Calculations on Au3Zn on c-BN(001) with r2SCAN with HSE06 band edges (remark: this method failed its lab check) yield an electron barrier of 3.14 eV and a hole barrier of 2.64 eV.
Calculations on I4/mmm MoSi2(001) on P-4m2 InGaSb2(001) [zincblende (100)] with r2SCAN+rVV10 with HSE06 band edges (remark: this method failed a lab check: a barrier's change between two metals on one substrate) yield an electron barrier of 0.21 eV and a hole barrier of -0.10 eV.